| Formula | System | Functional | Closest Mo···Mo contact within the cluster [Å] | d_min to surface N [Å] | Σq_Bader over the cluster atoms [e] | Hirshfeld-partitioned net spin moment on the supported cluster [μB] | Cluster–support adhesion energy, E_adh (gas-phase cluster fixed in the adsorbed geometry as reference, positive for binding) [eV] |
|---|---|---|---|---|---|---|---|
| a 2-atom Mo cluster on bare TiN(100) | lowest flat-lying form | r2SCAN+rVV10 | 2.11 | 2.04 | 0.00 | 1.0 | 3.79 |